{"compound": "Ba2 S1 Si1", "space_group": "#63", "method": "r2SCAN+rVV10", "shear modulus of elasticity [GPa]": 21.3, "Young's modulus [GPa]": 54.0, "Poisson's coefficient ν": 0.27, "mass per unit volume [g/cm3]": 4.27, "bulk modulus (K) [GPa]": 38.1, "universal elastic anisotropy (AU)": 1.1}
{"compound": "C1 Mo4 Ni2", "space_group": "#227", "method": "r2SCAN", "shear modulus of elasticity [GPa]": 133, "Young's modulus [GPa]": 346, "Poisson's coefficient ν": 0.30, "mass per unit volume [g/cm3]": 9.61, "bulk modulus (K) [GPa]": 289, "universal elastic anisotropy (AU)": 0.02}
{"compound": "Ca1 Co1 Ge2 Ru1", "space_group": "#119", "method": "r2SCAN", "shear modulus of elasticity [GPa]": 55.9, "Young's modulus [GPa]": 142, "Poisson's coefficient ν": 0.27, "mass per unit volume [g/cm3]": 6.70, "bulk modulus (K) [GPa]": 103, "universal elastic anisotropy (AU)": 0.31}
{"compound": "In3 Ta1 Zr4", "space_group": "#139", "method": "r2SCAN", "shear modulus of elasticity [GPa]": 37.5, "Young's modulus [GPa]": 101, "Poisson's coefficient ν": 0.35, "mass per unit volume [g/cm3]": 8.58, "bulk modulus (K) [GPa]": 112, "universal elastic anisotropy (AU)": 7.5}
{"compound": "Ba1 In2 Sb2", "space_group": "#194", "method": "r2SCAN+rVV10", "shear modulus of elasticity [GPa]": 23.1, "Young's modulus [GPa]": 58.2, "Poisson's coefficient ν": 0.26, "mass per unit volume [g/cm3]": 5.74, "bulk modulus (K) [GPa]": 40.2, "universal elastic anisotropy (AU)": 0.01}
{"compound": "La1 O12 Ti4 Y3", "space_group": "#6", "method": "r2SCAN+U", "shear modulus of elasticity [GPa]": 71.2, "Young's modulus [GPa]": 189, "Poisson's coefficient ν": 0.33, "mass per unit volume [g/cm3]": 5.51, "bulk modulus (K) [GPa]": 184, "universal elastic anisotropy (AU)": 0.23}
{"compound": "Ga4 La2 Pd1 Zn3", "space_group": "#115", "method": "r2SCAN", "shear modulus of elasticity [GPa]": 40.5, "Young's modulus [GPa]": 105, "Poisson's coefficient ν": 0.30, "mass per unit volume [g/cm3]": 7.30, "bulk modulus (K) [GPa]": 85.1, "universal elastic anisotropy (AU)": 0.42}
{"compound": "Al4 Ir1 Ni2 Pd1", "space_group": "#166", "method": "r2SCAN", "shear modulus of elasticity [GPa]": 74.2, "Young's modulus [GPa]": 197, "Poisson's coefficient ν": 0.33, "mass per unit volume [g/cm3]": 8.43, "bulk modulus (K) [GPa]": 189, "universal elastic anisotropy (AU)": 1.5}